Computed values

r2SCAN predicts that Hg3TeSe2 (Cc) has a volume of 31 Å³/atom. the study of a defect (r²SCAN+rVV10, against HSE06's band edges) gives N_i in CuHg2InSe4 (#8) a defect's formation energy in mid-gap, under the growth that favours it of 3.70 eV and an interstitial's formation energy in mid-gap, from its element of 2.67 eV. r2SCAN gives Y5Ir19P12 (#189) a calculated band gap of 0.0 eV. r2SCAN gives AuSiP (#160) a net moment of 0.0 μB/atom. PBEsol predicts that Y4Ge3 (#220) (compare: mixture) has a volume in PBEsol of 23.85 Å³ per atom and a formation energy in PBEsol of -0.942 eV per atom. r²SCAN+U gives GdMn2O5 (Pbam) a bulk modulus of 173 GPa. r2SCAN gives interstitial O in Mo8Ga41 (R-3) a binding energy of one added O atom of 2.78 eV, a volume that one added O atom takes up of 12.8 Å³ and a change of the cell's net moment with one O atom added of 0.00 μB. r2SCAN gives Sr3Pd2As3 (#63) a volume of 25 Å³/atom.